With HSE06 on r2SCAN geometries, we obtain for an O atom (bonded to 1 In and 3 Ga; to 3 Ga without the defect; 2.93 Å from the defect) at an O vacancy holding two H (charge 0; as two H on metals; the missing O was bonded to 3 Ga; nearest metals Ga at 1.9 Å, Ga at 1.9 Å, Ga at 2.1 Å, Ga at 3.1 Å and Ga at 3.6 Å) in a-In-Ga-O (cation ratio In:Ga = 1:5) (remark: such values missed their lab check; a learned potential made the glass) a C_Q(¹⁷O) of 5.23 MHz.
Calculations on F at the (114)[1-10] Σ9 STGB of fcc Cu (0.92 solutes per nm² of boundary) with DFT (r2SCAN) (remark: this method missed its lab check; a lower structure may exist) yield a lowest segregation energy E_seg,min with respect to the most stable solute site in bulk Cu (negative if bound) of -0.48 eV.
With HSE06 on r2SCAN+rVV10 geometries, we obtain for a freestanding (001)-oriented HfO2 thin film 6 cation layers thick, cut from the ferroelectric orthorhombic Pca2_1 phase (polar c axis, 1×2 supercell, 1 F⁻ adsorbed on the positive surface and as many O replaced by F on the negative surface per 52 Å² cell) (remark: not checked against measurements; the k-mesh can miss a band edge) a P− surface electron affinity of 3.16 eV.
Calculations on the gas-phase conversion of Hf(N(CH3)2)4 to Hf(N(CH3)2)3(SiH3) by Si2H6 with elimination of SiH3N(CH3)2 with ωB97M-V//ωB97X-D3(BJ) (remark: not checked against measurements) yield an enthalpy of the singlet transition state relative to the separated reactants at 298 K of 42.4 kJ/mol.
Calculations on the aqueous cleavage of the Ti-N bond of Ti(OH)3-NHTi(OH)3 (a cluster model of the oxidised surface of a nitride of Ti) by acetic acid (3 added explicit waters, c(etchant) = 1 mol/L, via initial addition of the new group to the metal) with ωB97M-V/SMD//B3LYP-D4 (remark: this method missed its lab check; the metal has fewer neighbors than in many solids, so may react far more easily than its film; the metal may hold too few waters; ωB97M-V's barriers on metals are below measured ones; forms with a further bridge, which can be much lower, were left out) yield a contribution of the gas-phase electronic energy to Δ‡G at T = 25 °C of -26.7 kJ/mol, an implicit solvation contribution to the free energy barrier at 25 °C of 46.9 kJ/mol, a zero-point component ΔE_ZPE of the Gibbs activation energy at 25 °C of 1.7 kJ/mol, a thermal enthalpy contribution to the Gibbs free energy of activation at 25 °C of -3.6 kJ/mol and an entropic barrier −TΔS‡ at 25 °C of 7.3 kJ/mol.
Calculations on N(O)–N(O) in hexagonal lanthanum sesquioxide (charge +3, spin 1/2, on the O site with 4 La at a mean 2.39 Å and the O site with 4 La at a mean 2.39 Å, about Ci symmetry, nucleus: La with 6 O at 2.35 to 3.04 Å and 2 N at 2.58 to 2.61 Å, 2.58 Å from the atom with the most spin, mean of 2 alike) with hybrid DFT (HSE06) yield a site spin magnetisation (Voronoi-cell integration) of 0.035 electrons, a PAW-sphere p spin population of the atom of 0.002 electrons, a d-projected spin magnetization within the atom's PAW sphere of 0.014 electrons and a f-electron spin density integrated over the atomic PAW sphere of 0.011 electrons.
With ωB97M-V/SMD//B3LYP-D4, we obtain for the third intermediate in the aqueous cleavage of the Ge-O bond of Ge(OH)F2-OSiH3 (a cluster model of SiGe's oxide) by acid hydrolysis with H3O⁺ (3 further explicit waters, etchant at 1 mol/L, associative path; at this point: adduct) a Wiberg bond index of the Ge–O bond to the leaving group of 0.40, a charge of the central Ge in Knizia's intrinsic atomic orbital scheme of 1.85 e and a partial charge on the leaving oxygen from intrinsic atomic orbital analysis of -0.82 e.
Calculations on neutral Ge–Si bond hydrolysis in GeH2(SiH3)–SiH3 (SiGe cluster model) in water (direct pathway with no adduct intermediate, in pure water, 2 extra water molecules treated explicitly) with LC-ωPBE-D3(BJ)/SMD//B3LYP-D4 (remark: this method missed its lab check) yield a relative Gibbs energy of the pre-reactive complex (25 °C, separated reactants as zero) of 23.1 kJ/mol, a free-energy barrier from the separated reactants for Ge–O bond formation and Ge–Si bond cleavage with hydrogen transfer at 25 °C of 224.0 kJ/mol and a relative Gibbs energy of the post-reaction complex (25 °C, separated reactants as zero) of 37.0 kJ/mol.
Calculations on Ir(Ga) in β-gallium sesquioxide (charge +1, spin 1/2, on the Ga site with 6 O at a mean 2.00 Å, about Cs symmetry, nucleus: Ga with 6 O at 1.91 to 2.14 Å, 3.13 Å from the atom with the most spin, mean of 2 alike) with PBEsol on HSE06 geometries yield a ⁶⁹Ga quadrupole coupling constant of 10.4 MHz and a site spin magnetisation (Voronoi-cell integration) of 0.003 electrons.
With r2SCAN+rVV10, we obtain for the band of the O-H stretch of OH bonded to Hf (one mode per cell) at the reacting site after the step (O)2HfCl2* + H2O → (O)2HfCl(OH)* + HCl (earlier: HfCl4 binds at O-H and loses Cl as HCl, then the grafted group loses Cl as HCl to another O-H) on amorphous SiO2 with 4.1 OH per nm² (1.5 nm² cell) (remark: such values missed their lab check in r2SCAN+rVV10; one small patch, and a learned potential made the glass; the product may have lower forms) a wave number (harmonic) of 3880 1/cm, a ν_anh (Morse estimate) of 3695 1/cm and a vibrational wavenumber in the harmonic approximation with hydrogen exchanged for deuterium of 2828 1/cm.
With HSE06 on r2SCAN geometries, we obtain for an In atom (bonded to 6 O; 3.82 Å from the defect) at an O vacancy (charge +2; the missing O was bonded to 2 Ga and 1 Zn; nearest metals Zn at 2.1 Å, Ga at 2.4 Å, Zn at 2.9 Å, Ga at 2.9 Å and In at 3.1 Å) in amorphous InGaZnO4 (remark: such values missed their lab check, which had only other elements; a learned potential made the glass) a C_Q(¹¹⁵In) of -161 MHz.
With B3LYP-D4/C-PCM, we obtain for the first transition state in the aqueous cleavage of the Si-N bond of Si(OSiH3)(NH2)2-NHSiH3 (a cluster model of silicon oxynitride) by H2F3⁻ (3 further explicit waters, etchant at 1 mol/L, associative path; at this point: Si-F forms) a distance between the central Si and the leaving N of 1.700 Å, an imaginary frequency magnitude of 108 1/cm, a bond-forming Si–F distance of 2.383 Å and an angle between the incoming and leaving groups at the reaction center of 82 degrees.